1. near-interfacial H_i defect in an a-HfO2/a-InGaZnO4 stack, 0.3 Å into the amorphous HfO2 from interface 1, bonded to 1 O at charge +1, bonded to 1 In + 1 Zn at charge -1: HSE (remark: one site in one model) net spin moment (charge state 0) 1 μB, length of the H atom's shortest bond, to Hf (charge state 0) 2.159 Å, intrinsic atomic orbital (IAO) charge of the H atom (charge state 0) 0.03 e, largest Hirshfeld spin of one atom, on H (charge state 0) 0.40 μB